DFT (r2SCAN) run on sigma-9 (114)[1-10] symmetric tilt grain boundary in bcc Mo containing Zr, areal solute density 1/0.84 nm⁻² (remark: only its sign was checked against measurements) finished: Rice-Wang change in work of separation per solute atom, solute at its most stable site on either fracture surface (negative if embrittling) = 0.32 eV, work of separation with solute minus that without, per area (solute at the most stable site of either fracture surface) = 0.06 J m-2
DFT (r2SCAN) run on Zn at the Σ5 (310)[001] symmetric tilt grain boundary in fcc Cu, one solute atom per 0.81 nm² (remark: only its sign was checked against measurements) finished: Rice-Wang change in work of separation per solute atom, solute at its most stable site on either fracture surface (negative if embrittling) = -0.16 eV, work of separation with solute minus that without, per area (solute at the most stable site of either fracture surface) = -0.03 J m-2